Computed values

With RPBE ΔSCF on r2SCAN+rVV10 geometries, we obtain for a surface Ir atom (bonded to 9 Ir, and to N of the adsorbate; 1.1 Å below the adsorbate-free surface's top heavy atom) beside intact adsorbed HNMe2 on Ir(111) slab with a p(2×2) array of O adatoms in threefold fcc positions (¼ monolayer) (at a coverage of 0.98/nm²) (remark: its lab check passed, but had no case like this) an Ir 4f7/2 core-electron binding energy (CEBE) from E_F on a scale anchored to one measured line of 60.48 eV and a ΔE_B(Ir 4f7/2) relative to the substrate line of -0.33 eV.